| Formula | Symmetry | Case | Functional | Oxygen vacancy energy E_vac with the random-phase approximation (RPA) correction [eV] |
|---|---|---|---|---|
| beta-Ga2O3 | C2/m | neutral O vacancy | r2SCAN with the RPA's correction | 4.47 |
| NaBiO₂ | C2/c, no. 15 | neutral O vacancy (VO) | r2SCAN with the RPA's correction | 3.54 |
| orthorhombic LaInO₃ | - | neutral O vacancy (VO) | r2SCAN with the RPA's correction | 5.22 |